formula; symmetry; case; method; remark; result
β-Si3N4(0001) functionalized with NH2 at 6.0/nm² and NH at 6.0/nm²; -; band of the antisymmetric Si-N stretch of NH bonded to two Si (one mode per cell) at the reacting site before the step Ru(chd)(CO)3 → Ru(chd)(CO)2* + CO (chd = 1,3-cyclohexadiene), cell area 1.5 nm²; PBEsol; "not checked against measurements; less sure, as it couples to atoms that were held"; surface-normal component of the infrared intensity per cell 2.9 km/mol
aqueous cleavage of the Si-O bond of Si(OH)3-OGe(OH)3 (a cluster model of SiGe's oxide) by HF2⁻ with NH4⁺; -; with 3 extra water molecules treated explicitly, 1 mol L⁻¹ preassembled etchant, via an associative pathway; ωB97M-V/C-PCM//B3LYP-D4; this method missed its lab check; "Gibbs free energy barrier at 25 °C (largest rise from the reactants or any preceding minimum) 42.4 kJ/mol; log10(k_Eyring/s⁻¹) per bond at 25 °C with 1 mol/L pre-associated etchant 5.4"
wurtzite AlN; P63mc; Mg on Al's site next to Sc on Al's site, charge 0, spin 1/2, about Cs symmetry, nucleus: N with 4 Al at 1.89 Å, 2.9 Å from the atom with the most spin, mean of 2 alike; PBEsol on HSE06 geometries; -; "isotropic ¹⁴N hfcc 1.54 MHz; ¹⁴N dipolar HFCC A_dip (A∥ = A_iso + 2A_dip) 2.92 MHz; ¹⁴N quadrupole coupling constant e²qQ/h 0.33 MHz; local spin population from Voronoi analysis 0.056 electrons"
amorphous In-Ga-Zn oxide (In:Ga:Zn = 2:3:1); -; "O atom (bonded to 1 In, 1 Ga and 1 Zn; 3.92 Å from the defect) at an O vacancy (charge 0; the missing O was bonded to 2 In and 1 Ga; nearest metals Ga at 1.5 Å, In at 2.4 Å, In at 2.5 Å, Zn at 2.9 Å and Ga at 2.9 Å)"; r²SCAN; "not checked against measurements; a learned potential made the glass; with the core hole its sign may differ"; "initial-state oxygen 1s core-electron binding energy minus its mean value in the film without defects -0.81 eV; change in the atom's initial-state O 1s binding energy on introducing the defect 0.17 eV"
Si4O5N2 glass; -; reaction Si-O + H2 → Si-H + H-O of one molecule with one Si-O bond, one bond chosen as representative, 1.62 Å long, coordination 3 O + 1 N at the attacked Si and 2 Si at the leaving O, angle at that O 124°; PBE0-D3(BJ) on r²SCAN+rVV10 geometries; "a learned potential made the glass; the attacked bond doesn't fully break"; "computed band gap E_g at Γ for the transition structure 6.55 eV; computed zone-center band gap of the reacted supercell 6.73 eV"
beta-Ga2O3; -; S_O center, charge +3, spin 1/2, on the O site with 3 Ga at a mean 1.91 Å, about C1 symmetry, nucleus: O with 3 Ga at 1.80 to 1.95 Å, 2.96 Å from the atom with the most spin; HSE06; this charge is never the stable one; "isotropic part of the ¹⁷O hyperfine tensor -6.95 MHz; axial component of the ¹⁷O hyperfine tensor, (A∥ − A_iso)/2 -6.04 MHz; ¹⁷O quadrupole coupling constant 6.55 MHz; asymmetry of the EFG tensor 0.25; local spin population from Voronoi analysis 0.034 electrons; net s-electron spin within the atom's projector augmented-wave sphere 0.001 electrons"
amorphous ternary oxide containing indium and zinc in a mole ratio of 2 to 1; -; "O atom (neighbours In at 2.10 Å (which has 4 O), In at 2.11 Å (5 O), In at 2.17 Å (5 O); 1.89 Å from the defect) at an O vacancy (charge +2; the missing O was bonded to 2 In and 1 Zn; nearest metals In at 2.4 Å, Zn at 2.6 Å, In at 2.8 Å, In at 3.0 Å and In at 3.1 Å)"; r²SCAN; "not checked against measurements; a learned potential made the glass; without the cell's charged background, about 0.2 eV higher per unit of positive charge; with the core hole its sign may differ"; "initial-state oxygen 1s core-electron binding energy minus its mean value in the film without defects 0.48 eV; change in the atom's initial-state O 1s binding energy on introducing the defect 0.42 eV"
amorphous oxide with a metal composition of In:Ga:Zn = 4:1:1; -; "O atom (bonded to 3 In and 1 Ga; 3.15 Å from the defect) at an O vacancy (charge 0; the missing O was bonded to 4 In; nearest metals In at 1.8 Å, In at 2.1 Å, In at 2.2 Å, In at 2.8 Å and In at 3.5 Å)"; r²SCAN; "not checked against measurements; a learned potential made the glass; includes a lasting rearrangement of the glass; with the core hole its sign may differ"; "initial-state oxygen 1s core-electron binding energy minus its mean value in the film without defects 0.62 eV; change in the atom's initial-state O 1s binding energy on introducing the defect 0.25 eV"
low quartz (SiO2); -; Sn_Si-Mg_Si associate, global-minimum configuration found for each charge state; HSEsol; not checked against measurements; "P_min (q = -2, E_F at VBM), lowest principal value of the elastic dipole tensor P_ij (P > 0 for expansion) -0.7 eV; elastic dipole tensor, middle principal component, q = -2, E_F at VBM, positive if the defect expands the lattice 4.8 eV; largest elastic dipole eigenvalue at charge -2, Fermi energy at the valence-band maximum (positive if the lattice expands) 10.4 eV"
4H-SiC; P63mc; Mg on Si's site next to a vacancy of C, in its lowest form at each charge; HSE06; not checked against measurements; "ΔE_form at ε_vol = -1.5% (hydrostatic), q = -1, E_F at VBM 89 meV; ΔE_form at ε_vol = +1.5% (hydrostatic), q = -1, E_F at VBM -100 meV; change in defect formation energy at -2% biaxial strain in the (001) plane for charge state -1, with the Fermi level at the VBM -113 meV; change in defect formation energy at +2% biaxial strain in the (001) plane for charge state -1, with the Fermi level at the VBM -208 meV; ΔE_form (-1% strain, uniaxial stress ∥ [100], q = -1, E_F at VBM, most stable orientation) -103 meV; ΔE_form (+1% strain, uniaxial stress ∥ [100], q = -1, E_F at VBM, most stable orientation) -68 meV"
amorphous ternary oxide containing indium and zinc in a mole ratio of 5 to 1; -; "O atom (bonded to 4 In; 3.49 Å from the defect) at an O vacancy with one H 2.1 Å away (charge -1; as H on metal; the missing O was bonded to 3 In; the metals nearest to the vacant site are In at 1.7 Å, In at 1.8 Å, In at 2.2 Å, In at 3.6 Å and In at 3.9 Å)"; r²SCAN; "such values missed their lab check; a learned potential made the glass; the structure isn't a minimum in HSE06; metals trap two of the electrons, and in HSE06 such forms are almost never as stable as charge +1"; "¹⁷O quadrupolar coupling constant C_Q 3.03 MHz; asymmetry η_Q of the quadrupole coupling tensor 0.56"
Cl transfer to the surface (SiH3Cl* → SiH3* + Cl*) on the Si-terminated Mo3Si(110) slab with a preadsorbed I layer of 5.9 atoms nm⁻²; -; surface cell area 1.35 nm²; r²SCAN+rVV10//rev-vdW-DF2; the same calculation in rev-vdW-DF2 missed its lab check on clean surfaces' barriers; "activation energy (E_a) relative to the adsorbed reactant state 1.45 eV; transition-state energy relative to the gas-phase reactant 1.21 eV"
HfO2; Pca21; La on Hf's site next to La on Hf's site, charge -1, spin 1/2, about C1 symmetry, nucleus: Hf with 7 O at 1.99 to 2.23 Å, 2.2 Å from the atom with the most spin; HSE06; "this charge is never the stable one; the defect's images may have set the spin's place; the electron may be partly the host's own"; "local spin population from Voronoi analysis -0.018 electrons; net s-electron spin within the atom's projector augmented-wave sphere -0.001 electrons; p-orbital spin population in the atom's PAW sphere -0.001 electrons; d-orbital spin population in the atom's PAW sphere -0.018 electrons"
P21/c monoclinic phase of ZrO2 with La dopants on 12.5% of cation sites and W co-dopants on 6.25%; -; 0 GPa, Zr26La4W2O64 quasirandom supercell, single configuration; LDA; the monoclinic phase is strongly distorted; "mean static dielectric constant at fixed strain 25.3; smallest eigenvalue of the static ε_r tensor at zero strain change 19.8; intermediate principal static dielectric constant at constant strain 25.7; maximum principal value of the clamped static dielectric tensor (constant strain) 30.3"
(100) surface of HfF4; -; reaction Hf(CF3COO)3* + F* + CF3COOH(g) → Hf(CF3COO)4* + HF(g) at a top Hf atom (originally bonded to 6 F), 1.52 nm² surface cell; r²SCAN+rVV10; "not checked against measurements; a state may be metastable"; ligand-uptake reaction energy 0.85 eV
gaseous AlH2(SMe); -; name: dihydrido(methanethiolato)aluminium; G0W0@ωB97X-D3(BJ)//ωB97X-D3(BJ); not checked against measurements; "ionisation energy of occupied level 2, counted from the highest, degenerate levels grouped 10.6 eV; ionisation energy of occupied level 3, counted from the highest, degenerate levels grouped 11.5 eV; ionisation energy of occupied level 4, counted from the highest, degenerate levels grouped 12.8 eV; ionisation energy of occupied level 5, counted from the highest, degenerate levels grouped 14.2 eV; ionisation energy of occupied level 6, counted from the highest, degenerate levels grouped 15.1 eV; ionisation energy of occupied level 7, counted from the highest, degenerate levels grouped 15.6 eV"
Ta_3 on F-terminated TiN(111), F filling every site of the next N layer; -; lowest energy found, reactions with the surface allowed; PBEsol; "the same calculation in r2SCAN+rVV10 missed its lab check; it reacts with the surface, and a lower structure may well be missing; an idealized termination"; "island binding energy per atom with respect to well-separated adatoms (> 0 if bound) 1.75 eV; formation energy per atom relative to the bulk metal 2.50 eV; cohesive energy per atom of the adsorbed cluster, including its bonding to the surface, vs. free atoms (positive = bound) 6.43 eV"
Si–N bond-breaking reaction between H3PO4 and Si(NH2)2-NH in the Si3N4 model ring Si(NH2)2NH(SiH2NH)3 under aqueous conditions; -; 3 added explicit waters, c(etchant) = 1 mol/L, along the associative path; ωB97M-V/SMD//B3LYP-D4; this method missed its lab check; free energy of the product complex with respect to the isolated reactants at 25 °C -92.6 kJ/mol
bare α-Al2O3(0001); -; "surface Al atom (bonded to 3 O, and to I of the adsorbate; 0.4 Å above the adsorbate-free surface's top heavy atom; one of 3 alike) beside intact adsorbed TiI4, coverage 0.73 per nm²"; r²SCAN ΔSCF on r²SCAN+rVV10 geometries; "its lab check passed, but had no case like this; partly dissociated, with a bond stretched by over 18%; at best metastable, as a reacted form is lower"; "Al 2p3/2 chemical shift referenced to the substrate's own Al 2p3/2 line 0.05 eV; initial-state part of BE(Al 2p3/2) − BE(substrate Al 2p3/2) 0.16 eV; core-hole screening contribution to the Al 2p3/2 BE shift relative to the substrate signal -0.11 eV"
bixbyite Y2O3; -; N_O-N_O associate, global-minimum configuration found for each charge state; HSE06; "the supercell may bias an open shell's anisotropy; not checked against measurements"; "ε(+3/+2) − E_VBM at ΔV/V = -1.5% (hydrostatic) 1.535 eV; ε(+3/+2) − E_VBM at ΔV/V = +1.5% (hydrostatic) 1.696 eV; charge transition level ε(+3/+2) relative to the VBM at -2% biaxial strain in the (001) plane, most favorable defect orientation 1.440 eV; charge transition level ε(+3/+2) relative to the VBM at +2% biaxial strain in the (001) plane, most favorable defect orientation 1.662 eV; CTL (+3/+2) from the valence band edge at -1% strain, [110] uniaxial loading, most favourable orientation 1.575 eV; CTL (+3/+2) from the valence band edge at +1% strain, [110] uniaxial loading, most favourable orientation 1.631 eV"
bare (110)-oriented niobium surface; -; ordered monolayer of the thiol C8H18S (R-SH → RS* + ½ H2, R = octyl), packing density 5.21 molecules/nm², 2 per supercell; BEEF-vdW on rev-vdW-DF2 geometries; not checked against measurements; "per-molecule reaction energy ΔE_r (from the uncoated surface and gaseous reactant, ΔE_r < 0 favorable) -2.62 eV; bare-surface work function Φ_0 4.69 eV"
Pt(CH2CHCH2)2 + SiH3N(CH3)2 → Pt(CH2CHCH2)(N(CH3)2) + SiH3CH2CHCH2 (ligand exchange, gas phase); -; -; ωB97X-D3(BJ); -; "entropy of the singlet transition state for step 2 of 2 relative to the separated reactants at 298 K and 1 bar -164.1 J/(mol K); ΔE_ZPE (separated reactants → transition state of singlet step 2 of 2) 1.5 kJ/mol"
Mo; No. 229; Al_Mo-B_i pair, 108-atom host supercell; r²SCAN; "not checked against measurements; too high if a lone guest has a lower form; the interaction reaches far, so further shells and periodic images may matter"; maximum binding energy among the configurations examined (attraction positive) 0.364 eV
adsorbate-free Ge(001)-(2×1); -; "reaction AsH3(g) → AsH2* + H* (dissociative adsorption; AsH2 goes to the B atom and H to the Ge atom) at the two atoms of one dimer (bare Ge and bare B), 2.56 nm² surface cell"; r²SCAN+rVV10; -; "d(As–B) at the TS (bond formed) 2.05 Å; d(H–Ge) at the TS (bond formed) 1.99 Å; transition-state interatomic distance of the As–H bond broken in the reaction 1.71 Å; lower bound on the imaginary frequency of the transition state 879 cm^-1"